hexagonal Ti₄C₂SbSe (space group P6̄m2, No. 187) | r2SCAN meta-GGA | CIELAB lightness: 76 | CIE 1976 a* coordinate: 2 | b* coordinate in CIELAB colour space: 14 | CIE 1976 a,b chroma: 14
orthorhombic SrAuSn (space group Pnma, No. 62) | r2SCAN meta-GGA | absorption cross section per particle volume (C_abs/V) for a small sphere immersed in water, 400 to 700 nm: 15 μm²/μm³ | absorption cross section per particle volume (C_abs/V) for a small sphere immersed in water, 700 to 1350 nm: 6.2 μm²/μm³
tetragonal La₂Pt₄ZnSb₃ (space group P4̄m2, No. 115) | r2SCAN meta-GGA | imaginary part of the dielectric constant due to interband transitions at 0.5 eV: 75 | imaginary part of the dielectric constant due to interband transitions at 0.75 eV: 31 | imaginary part of the dielectric constant due to interband transitions at 1 eV: 18 | imaginary part of the dielectric constant due to interband transitions at 1.25 eV: 16 | imaginary part of the dielectric constant due to interband transitions at 1.5 eV: 13 | imaginary part of the dielectric constant due to interband transitions at 2 eV: 15
MnAgZn2 (space group P4/mmm) | r2SCAN meta-GGA | formation enthalpy: -0.06 eV/atom
hexagonal Ba₅Ga₅Ge (space group P6̄m2, No. 187) | r2SCAN meta-GGA | computed energy gap: 0.00 eV
tetragonal BaPt₄Ga₄ (space group P4₂/nmc, No. 137) | r2SCAN meta-GGA | Fermi-level density of states: 0.36 per eV per atom
BiInO4 (space group Cmmm) | GW (G0W0@HSE06) | computed energy gap: 1.27 eV
rhombohedral RbLi₆NpO₆ (space group R3̄m, No. 166) | r2SCAN meta-GGA | total magnetic moment per atom: 0.14 μB per atom
RbCu2ZrCl8 (space group P-1) | r²SCAN+U+rVV10 | avg. Bader vol. (Rb): 28.4 Å³ | avg. Bader vol. (Cu): 13.5 Å³ | avg. Bader vol. (Zr): 11.7 Å³ | avg. Bader vol. (Cl): 30.0 Å³
orthorhombic BaPtBi (space group Imma, No. 74) | r²SCAN+rVV10 | imaginary part of the dielectric constant due to interband transitions at 3 eV: 9.1 | imaginary part of the dielectric constant due to interband transitions at 5 eV: 6.8
rhombohedral TlNi(CO₃)₂ (space group R3̄, No. 148) | r²SCAN+U | formation enthalpy: -1.34 eV/atom
orthorhombic Ti₂VB₂ (space group Immm, No. 71) | r2SCAN meta-GGA | CIELAB lightness: 77 | CIE 1976 a* coordinate: -1 | b* coordinate in CIELAB colour space: 3 | CIE 1976 a,b chroma: 3
rhombohedral Ba₂Pd₃Ag (space group R3̄m, No. 166) | r2SCAN meta-GGA | number of 5p electrons per barium atom in filled states: 6.0 | centre of gravity of the occupied Ba 5p states with respect to the Fermi energy: -14.13 eV | number of 4d electrons per palladium atom in filled states: 9.6 | centre of gravity of the occupied Pd 4d states with respect to the Fermi energy: -2.71 eV | number of 4d electrons per silver atom in filled states: 9.8 | centre of gravity of the occupied Ag 4d states with respect to the Fermi energy: -5.18 eV
tetragonal La₂Ir₄AuGe₃ (space group P4̄m2, No. 115) | r2SCAN meta-GGA | number of 5d electrons per lanthanum atom in filled states: 2.1 | centre of gravity of the occupied La 5d states with respect to the Fermi energy: -3.02 eV | number of 4f electrons per lanthanum atom in filled states: 0.2 | centre of gravity of the occupied La 4f states with respect to the Fermi energy: -2.01 eV | number of 5d electrons per iridium atom in filled states: 8.1 | centre of gravity of the occupied Ir 5d states with respect to the Fermi energy: -2.84 eV
cubic Y₄PtZn (space group F4̄3m, No. 216) | r2SCAN meta-GGA | minimum yttrium–platinum bond distance d_min: 2.83 Å | nearest-neighbour spacing d(Zn–Zn): 3.03 Å | minimum yttrium–zinc bond distance d_min: 3.25 Å
C14H14CdN4S2 (space group P21/c) | r²SCAN+rVV10 | atomic volume: 11.4 Å³/atom
orthorhombic Bi₂CuMnS₅ (space group Cmc2₁, No. 36) | r2SCAN meta-GGA | computed full band gap of the gapped spin channel: 1.45 eV
Nb3W2Mo4 (space group P-3m1) | r2SCAN meta-GGA | reflectivity at 450 nm: 59 % | reflectivity at 550 nm: 57 % | reflectivity at 633 nm: 61 % | reflectivity at 650 nm: 61 %
monoclinic Fr₂K₄Zn₂O₅ (space group C2/m, No. 12) | r2SCAN meta-GGA | effective mass of electrons at an angle of 4° to [101̄]: 0.33 m0 | electron effective mass along [010]: 0.39 m0 | effective mass of electrons at an angle of 4° to [101]: 0.45 m0
tetragonal Pd₂ScO₄ (space group I4₁/a, No. 88) | r2SCAN meta-GGA | absorption cross section per particle volume (C_abs/V) for a small sphere immersed in water, 400 to 700 nm: 6.8 μm²/μm³ | absorption cross section per particle volume (C_abs/V) for a small sphere immersed in water, 700 to 1350 nm: 13 μm²/μm³
trigonal RbKPuCl₆ (space group P3̄1c, No. 163) | r²SCAN+rVV10 | total magnetic moment per atom: 0.44 μB per atom
rhombohedral RbCeBe₂Cl₈ (space group R3̄, No. 148) | r²SCAN+U shifted to the HSE06 gap | long-wavelength index of refraction: 1.63 | high-frequency dielectric constant: 2.65 | real part of the complex refractive index at 589 nm: 1.64 | long-wavelength birefringence: 0.008 | birefringence Δn at 589 nm: 0.008 | Abbe's number: 61
Sc2Ni (space group P-62m) | r2SCAN meta-GGA | free-carrier plasma frequency: 2.33 eV | rms Fermi velocity ⟨v_F²⟩^(1/2): 1.82 ×10⁵ m/s | ρ0λ product: 19.4 ×10⁻¹⁶ Ω m² | minimum plasma frequency: 1.39 eV | maximum plasma energy ħω_p: 3.53 eV | ρλ product along the best axis: 9.47 ×10⁻¹⁶ Ω m²
orthorhombic La₃RuPd₂ (space group Cmmm, No. 65) | r2SCAN meta-GGA | number of 4d electrons per palladium atom in filled states: 9.3 | centre of gravity of the occupied Pd 4d states with respect to the Fermi energy: -3.22 eV
rhombohedral Ba₂Pd₆ZnB (space group R3̄m, No. 166) | r2SCAN meta-GGA | free-carrier plasma frequency: 3.15 eV | rms Fermi velocity ⟨v_F²⟩^(1/2): 4.81 ×10⁵ m/s | ρ0λ product: 25.0 ×10⁻¹⁶ Ω m² | minimum plasma frequency: 2.96 eV | maximum plasma energy ħω_p: 3.25 eV | ρλ product along the best axis: 24.5 ×10⁻¹⁶ Ω m²
tetragonal Pt₁₅Zn₄Sn (space group P4/mmm, No. 123) | r2SCAN meta-GGA | N(EF) including spin-orbit coupling: 0.87 per eV per atom
monoclinic Pu(OH)₂Cl (space group P2₁/m, No. 11) | r2SCAN meta-GGA | atomic volume: 12.7 Å³/atom
tetragonal RhZnSn₄ (space group I4/mcm, No. 140) | r2SCAN meta-GGA | Fermi-level density of states: 0.52 per eV per atom
cubic Zr₆BiSb (space group Pm3̄, No. 200) | r2SCAN meta-GGA | number of 5s electrons per antimony atom in filled states: 1.5 | centre of gravity of the occupied Sb 5s states with respect to the Fermi energy: -10.32 eV | number of 5p electrons per antimony atom in filled states: 3.6 | centre of gravity of the occupied Sb 5p states with respect to the Fermi energy: -3.85 eV
orthorhombic KTl₂VCl₅ (space group Immm, No. 71) | r²SCAN+U+rVV10 | valence-band separation Ev1 − Ev2 within the VBM spin channel: 0.00 eV
tetragonal SrMg₉Au₂ (space group I4₁/amd, No. 141) | r2SCAN meta-GGA | Fermi-level density of states: 0.46 per eV per atom
monoclinic Cu₅Au₆Al (space group P2/m, No. 10) | r2SCAN meta-GGA | minimum gold–aluminum bond distance d_min: 2.66 Å | minimum copper–gold bond distance d_min: 2.66 Å